First-principles data

β-Si<sub>3</sub>N<sub>4</sub>(10-10) terminated with 4.5 NH<sub>2</sub> and 4.5 NH groups per nm², reaction N-H* + WF6 → N-WF5* + HF (first ligand exchange), periodic cell with a 1.32 nm² cross section by r2SCAN+rVV10 (remark: other bonds change too; charges from the smooth valence density) -> net Bader charge of the reacting N at the TS -1.62 e, net Bader charge of the reacting H at the TS 0.61 e, net Bader charge of the reacting W at the TS 3.21 e, net Bader charge of the reacting F at the TS -0.73 e
clean InN(0001)-(2×2) with In adatoms, reaction N2H4(g) → N2H3* + H* (dissociative adsorption; N2H3 goes to the In rest atom and H to the In adatom) at an adatom and the nearest rest atom (bare In and bare In), 1.30 nm² slab cell by r2SCAN+rVV10 (remark: its electronic state is in doubt) -> Bader charge on the reacting N atom in the transition state -0.80 e, Bader charge on the reacting H atom in the transition state -0.15 e